Crystal  System  Method  Remark  C_Q(¹⁷O) [MHz]
amorphous InGaZnO4  O atom (bonded to 1 Ga and 2 Zn; 3.72 Å from the defect) at interstitial H (charge -1; as a hydroxyl; nearest metals Zn at 2.4 Å, Ga at 2.5 Å, Ga at 2.7 Å, Zn at 2.9 Å and Zn at 2.9 Å)  HSE06 on r2SCAN geometries  such values missed their lab check; a learned potential made the glass; it may ionize in a larger cell; metals trap two of the electrons, and in HSE06 such forms are almost never as stable as charge +1  5.11